With harmonic transition-state theory on RPBE//rev-vdW-DF2, we obtain for C2H6* dissociation to 2 CH3* on the Co/Si termination of CoSi(100) (remark: the reactant is unbound in this method, so this means little) a base-10 logarithm of the forward reaction rate constant in s⁻¹ at 200 °C of -13.0, a base-10 logarithm of the forward reaction rate constant in s⁻¹ at 300 °C of -8.6 and a base-10 logarithm of the forward reaction rate constant in s⁻¹ at 400 °C of -5.5.
Calculations on vacancy-mediated Cu diffusion in elemental rhodium (Rh) (space group Fm-3m) (substitutional on the Rh site, paired with V_Rh) with DFT-r2SCAN yield a Bader charge on Cu at the saddle point of 0.19 e, a transition-state copper magnetic moment of 0.0 μB, a relaxation volume at the saddle point of -4.1 Å^3 and a shortest Cu–Rh separation in the transition-state geometry of 2.42 Å.